Computed values

compound; space group; system; functional; V/N [A^3/atom]
AlGaCuAu; Cmme, orthorhombic; -; GGA-PBEsol; 15.5
chalcopyrite CuGaTe2; I-42d; -; SOGGA; 26.4
Zn2Si; Fm-3m; -; GGA-PBEsol; 16.4
Zr2Sn; I4/mcm; -; MS0; 22.6
NbHf₂Se₂Te₄; P3m1, trigonal; uniaxial strain ε = +1.5% along [112̄0]; rVV10; 28.4
Co₄W₂NbZrTa₄; Amm2, orthorhombic; (001)-plane biaxial strain: +1.5%; r2SCAN+SOC; 15.4
Pt₂YCa; Fm3̄m, cubic; -; HSE12s+SOC; 20.9
Zn₂Mg₅O₇; I4/mmm, tetragonal; pressurized to 10 GPa; r2SCAN meta-GGA; 8.9